First-principles data

| Compound | Case | Functional | Remark | log10 k_HPL at 100 °C (k in cm³/molecule/s) | log10 k_HPL at 200 °C (k in cm³/molecule/s) | log10 k_HPL at 300 °C (k in cm³/molecule/s) | log10 k_HPL at 400 °C (k in cm³/molecule/s) |
|---|---|---|---|---|---|---|---|
| the gas-phase protolysis TaH(NH2)2Cp2 + NH3 → Ta(NH2)3Cp2 + H2 | - | transition-state theory with Eckart tunneling on PW6B95-D3(BJ)//ωB97X-D3(BJ) | the same calculation in ωB97M-V missed its lab check on rates | -27.5 | -24.6 | -22.6 | -21.2 |
| gas-phase formation of BBr2OC(CH3)(O) and HBr from BBr3 and CH3C(O)OH by protonolysis | - | transition-state theory with Eckart tunneling on ωB97M-V//ωB97X-D3(BJ) | this method missed its lab check on rates; overstated, as the saddle lies below the reactants | -11.7 | -12.4 | -12.8 | -13.0 |
| gas-phase formation of MoO(CH3CH2O)Cl3 and HCl from MoOCl4 and CH3CH2OH by protonolysis | - | transition-state theory with Eckart tunneling on PW6B95-D3(BJ)//ωB97X-D3(BJ) | the same calculation in ωB97M-V missed its lab check on rates | -15.5 | -15.4 | -15.3 | -15.1 |
| gas-phase oxidative addition Rh(hfac)(CO)2 + SiH2Cl2 → Rh(SiH2Cl)(hfac)Cl(CO)2 | hfac: hexafluoroacetylacetonate | transition-state theory with Eckart tunneling on PW6B95-D3(BJ)//ωB97X-D3(BJ) | the same calculation in ωB97M-V missed its lab check on rates; may be far slower at low pressure | -28.5 | -25.7 | -23.9 | -22.6 |
| the gas-phase insertion Nb(CH3)3Cl2 + SiCl2 → Nb(SiCl2CH3)(CH3)2Cl2 | - | transition-state theory with Eckart tunneling on r2SCAN-D4//ωB97X-D3(BJ) | the same calculation in ωB97M-V missed its lab check on rates; a lower saddle may exist; may be far slower at low pressure | -17.5 | -16.9 | -16.5 | -16.2 |
| the gas-phase protolysis TaH3Cp2 + CH3C(O)OH → TaH3(CH3C(O)O)Cp + CpH | - | transition-state theory with Eckart tunneling on PBE0-D3(BJ)//ωB97X-D3(BJ) | the same calculation in ωB97M-V missed its lab check on rates; part of the path wasn't followed, so the barrier may be higher | -34.1 | -30.0 | -27.3 | -25.3 |
| the gas-phase protolysis Si(CH3)3(N(CH3)2) + CH3CH2OH → Si(CH3)3(OCH2CH3) + HN(CH3)2 | - | transition-state theory with Eckart tunneling on PBE0-D3(BJ)//ωB97X-D3(BJ) | the same calculation in ωB97M-V missed its lab check on rates | -26.2 | -24.0 | -22.6 | -21.5 |
| gas-phase protolysis ScCp2Cl + HCOOH → Sc(HCOO)Cp2 + HCl | - | transition-state theory with Eckart tunneling on ωB97M-V//ωB97X-D3(BJ) | this method missed its lab check on rates; overstated, as the saddle lies below the reactants | -12.2 | -12.9 | -13.3 | -13.6 |